## bare W(110), surface W atom (bonded to 10 W, and to C and O of the adsorbate; 0.1 Å above the adsorbate-free surface's top heavy atom; one of 4 alike) beside the adsorbed product of the step Ru(dmbd)(CO)3 → Ru(dmbd)(CO)2* + CO* (dmbd = 2,3-dimethylbutadiene), coverage 0.88 per nm²
r2SCAN+rVV10 results
remark: the product may have lower forms
length of the shortest tungsten–tungsten bond: 2.68 Å
largest bonded W–W distance: 3.22 Å
r(W_surf–C_ads): 2.36 Å
r(W_surf–O_ads): 2.43 Å